Calculations on UVC₂ (Pnma) with HSE06 hybrid DFT (remark: doubtful: the average over energy may be far from the value at the Fermi level itself, and can even change the other way) yield a density of electronic states g(E) within roughly 0.4 eV on either side of the Fermi level of 0.535 states/eV per atom.

With DFT-LDA, we obtain for a Cd-for-Zn substitution in Mn₄ZnN₃ (P6₃/mmc) (25% Cd) a density of electronic states g(E) within roughly 0.4 eV on either side of the Fermi level of 0.755 states/eV per atom, a spin polarisation near the Fermi level of -2.88 %, a net μ_spin per cell of 42.22 μB and a maximum site-projected spin moment of 2.738 μB.

With r2SCAN+D3(BJ)+SOC, we obtain for Hf₂Ga₂Al (P4/mbm) a density of electronic states g(E) within roughly 0.4 eV on either side of the Fermi level of 0.412 states/eV per atom.

With mBEEF, we obtain for PtPd₆Au (P4/mmm) a density of electronic states g(E) within roughly 0.4 eV on either side of the Fermi level of 1.489 states/eV per atom.

With rev-vdW-DF2, we obtain for a neutral vacant Si site (site 3 of 7) in PdNi₇GeSi₇ (Pm) (32-atom cell) a density of electronic states g(E) within roughly 0.4 eV on either side of the Fermi level of 0.311 states/eV per atom.

Calculations on a Bi-for-Ta substitution in 3R-TaSe₂ (R3m) (25% Bi) with HSE06+D3(BJ) yield a density of electronic states g(E) within roughly 0.4 eV on either side of the Fermi level of 0.162 states/eV per atom.

Calculations on CaBi₂RuO₆ (R3) with r2SCAN meta-GGA yield a density of electronic states g(E) within roughly 0.4 eV on either side of the Fermi level of 0.292 states/eV per atom, a spin polarisation near the Fermi level of -98.74 % and a maximum site-projected spin moment of 1.230 μB.

Calculations on a Cd-for-Mg substitution in Mg₃RhPd₂Ga₃ (P6̄2m) (1 in 9) with r2SCAN+SOC yield a density of electronic states g(E) within roughly 0.4 eV on either side of the Fermi level of 0.382 states/eV per atom.